Simulation summary

Q: What does r²SCAN give for AuK2Li3O4 (C2/m, no. 12)?
A: The net spin moment is 0.00 μB/atom.

Q: What does r²SCAN+rVV10 give for CoCs4I2S2 (Immm, no. 71)?
A: The formation energy is -1.34 eV per atom.

Task: estimate the GGA-PBE result for CuSi2YZn (I-4m2, no. 119).
Answer: volume 16.5 A^3/atom

Task: estimate the r²SCAN+rVV10 result for Ni2Re2W (Cmcm, no. 63).
Answer: formation energy 0.01 eV per atom

Q: What does HSE give for Au3CsNa2S3 (Pmma, no. 51)?
A: The calculated Eg is 2.82 eV.

Task: estimate the r²SCAN+rVV10 result for H3InO3 (Cm, no. 8).
Answer: net spin moment 0.00 μB/atom

Task: estimate the r²SCAN+rVV10 result for BrO2PbSb (Cmcm, no. 63).
Answer: crystal density 7.45 g cm⁻³, formation energy with respect to competing phases -64 meV/atom and energy of cohesion 4.01 eV per atom

Task: estimate the Slack's formula on r²SCAN's elastic constants result for HNaSe (Cc, no. 9).
Answer: lattice thermal conductivity at room temperature from the Slack model 0.0 W/m-K